* Co₂Ni₃Ag [P4/mmm, tetragonal]: SevenNet-0 (machine-learned potential) volume 12.2 Å3/atom
* PbSc2SnO6 [R3]: r2SCAN+rVV10 volume 12.9 Å3/atom